DFT results

Compound & Space group & System & observed & Functional & Result \\
\hline
AgCrF$_5$ & P2/m & - & - & r2SCAN+U & maximum local moment m$_{max}$ 2.37 μB; μ$_{0M}$ 0.00 T; E(lowest non-FM order) − E(FM) -79 meV per magnetic atom \\
LuPt$_2$Si & Pnma & - & - & r2SCAN & bulk modulus K 170 GPa \\
CsNaO$_8$Re$_2$ & P$\bar{3}$m1 & - & - & DD-r2SCANH with spin-orbit coupling & offset of the lowest direct gap above the band gap computed with DD-r²SCANH 0.02 eV \\
FePa$_2$Si$_3$ & Imm2 & - & - & r2SCAN & ρ 9.17 g cm⁻³; E$_{compound}$ − E$_{competing}$ phases 9 meV/atom; cohesive energy E$_c$ 5.76 eV per atom; D(E$_F$) 0.88 per eV per atom \\
Cu$_3$FeMnS$_4$ & F$\bar{4}$3m & - & - & r2SCAN & formation energy from the elements -0.53 eV per atom \\
FeOCl·4H$_2$O & P4/m & - & - & r2SCAN+rVV10 & average volume per atom 10.2 Å³ per atom \\
Cl$_2$F$_8$Li$_2$Mn$_3$ & Cm & - & - & r2SCAN & maximum local moment m$_{max}$ 4.04 μB; μ$_{0M}$ 0.00 T; E(lowest non-FM order) − E(FM) -42 meV per magnetic atom \\
Mo4PtB4 & P2221 & - & - & PBE & ρ 10.40 g cm⁻³; cohesive energy E$_c$ 6.64 eV per atom; D(E$_F$) 0.39 per eV per atom \\
Mn$_5$O$_8$Te & R$\bar{3}$m & - & - & r2SCAN+U & ρ 5.03 g cm⁻³; E$_{compound}$ − E$_{competing}$ phases 81 meV/atom \\
CoNiSi$_2$W$_2$ & Cmcm & - & - & r2SCAN & formation energy from the elements -0.38 eV per atom \\
Br$_2$Cs$_2$I$_5$Tl$_3$ & Amm2 & - & - & HSE06 & calculated energy gap 1.23 eV \\
GaI$_7$Pt$_2$ & I4$_1$ & compare: mixture & - & PBEsol & V$_0$ (PBEsol) 38.83 Å³ per atom; E$_f$ (PBEsol) -0.192 eV per atom \\
AgBrHgS & Pmc2$_1$ & - & AgBrHgS (orthorhombic): density = 6.59 g/cm³ (X-ray density) & r2SCAN+rVV10 & ρ 6.62 g cm⁻³; E$_{compound}$ − E$_{competing}$ phases 9 meV/atom; cohesive energy E$_c$ 2.47 eV per atom \\
O$_4$PbTa & Cc & - & - & r2SCAN+rVV10 & calculated E$_g$ (direct) 2.27 eV \\
CsNa2Pb2Cl7 & I4/mmm & - & - & HSE06 under pressure (with r2SCAN's cells and pressures) & change in the lowest direct HSE06 energy gap per unit volumetric strain 2.07 eV \\
Hf2Fe2SbTe & P-4m2 & - & - & PBE & net spin moment 0.16 μB per atom \\